When Sc2TaNbO8 (Immm) is calculated with DFT (LDA) (remark: doubtful: it includes the strain energy of another functional's geometry), the energy of mixing ΔE_mix (reference states: ScTaO4 and ScNbO4, both in space group Cmmm) is 0.120 meV per atom.